Calculated properties

Calculations on the reaction Hf(NMe2)4 → C8H23HfN4* + H* (by C-H scission; Hf(NMe2)4 = tetrakis(dimethylamido)hafnium) at a full inhibitor layer of pentanenitrile (bound by BuCN → C5H8N* + ½ H2; 2.5 per nm²) on bare Ru(0001) (1.57 nm² cell, gas at 10 Pa) with transition-state theory on rev-vdW-DF2//r2SCAN+rVV10 (remark: not checked against measurements; assumes that the H is carried off; with estimated vibrations) yield a log10(r_net / s⁻¹) per site at 150 °C, competing reactions neglected of -4.3, a log10(r_net / s⁻¹) per site at 250 °C, competing reactions neglected of -4.8 and a log10(r_net / s⁻¹) per site at 350 °C, competing reactions neglected of -5.1. Calculations on the reaction [C6H6N]* + GaCl3 → Cl* + [C6H6N]GaCl2 at a full inhibitor layer of aniline (bound by aniline → C6H6N* + ½ H2; 4.5 per nm²) on bare TiN(100) (1.78 nm² cell) with optB88-vdW//r2SCAN+rVV10 (remark: not checked against measurements; an unconfirmed saddle; its electronic state is in doubt) yield an activation energy E_a referenced to the adsorbed state of 1.58 eV.